Calculated properties

According to optPBE-vdW, the (101) surface of Sr5AgZn4 (P4/mmm) (3.7 Å film) has a density of states within about 0.2 eV of the Fermi level of 1.056 states/eV per atom. At the vdW-DF level, the (110) surface of La2CoPtGe4 (Amm2) (6.1 Å film) shows a density of states within about 0.2 eV of the Fermi level of 0.550 states/eV per atom. At the GGA-PBEsol level, a (001)-oriented monoclinic Ni₃Bi₂Te₂ surface (C2/m) (11.5 Å film) shows a density of states within about 0.2 eV of the Fermi level of 0.621 states/eV per atom. At the r2SCAN+SOC level, monoclinic BaPdIn (C2/m) shows a density of states within about 0.2 eV of the Fermi level of 0.625 states/eV per atom. According to HSE, a (110)-oriented tetragonal HfNb₂Mo surface (P4/mmm) (6.8 Å film) has a density of states within about 0.2 eV of the Fermi level of 0.830 states/eV per atom. According to optPBE-vdW, a (100)-oriented monoclinic RuCo₂Ni₂ surface (C2/m) (10.8 Å film) has a density of states within about 0.2 eV of the Fermi level of 1.594 states/eV per atom, a spin polarisation near the Fermi level of -26.35 % and a largest spin moment on one atom of 1.545 μB. At the BEEF-vdW level, tetragonal Sn₄BiTe₅ (I4/m) shows a density of states within about 0.2 eV of the Fermi level of 0.467 states/eV per atom. At the GGA-PBEsol level, rhombohedral Ir₃Sn₄ (R3̄m) shows a density of states within about 0.2 eV of the Fermi level of 0.414 states/eV per atom, a shear modulus (Hill average) of 55.21 GPa, a Young's modulus (Hill average) of 147.7 GPa, an elastic constant C11 of 200.9 GPa, an elastic constant C12 of 131.9 GPa and an elastic constant C13 of 112.7 GPa. According to LDA, a (010)-oriented orthorhombic BaMg₅Ga₂ surface (Immm) (12.2 Å film) (remark: doubtful) has a density of states within about 0.2 eV of the Fermi level of 0.486 states/eV per atom. At the r²SCAN level, tetragonal CaFe₂Si₂ (I4/mmm) shows a density of states within about 0.2 eV of the Fermi level of 0.433 states/eV per atom, a spin polarisation near the Fermi level of 41.46 % and a largest spin moment on one atom of 2.270 μB. According to r²SCAN, a (110) film of Ta2WCu (about 9 Å thick, with Rh for the outermost Cu) has a density of states within about 0.2 eV of the Fermi level of 0.785 states/eV per atom. According to r²SCAN, the (11-20) surface of InCrO2 (R-3m) (4.5 Å film) has a density of states within about 0.2 eV of the Fermi level of 0.293 states/eV per atom, a spin polarisation near the Fermi level of 68.86 % and a largest spin moment on one atom of 2.529 μB.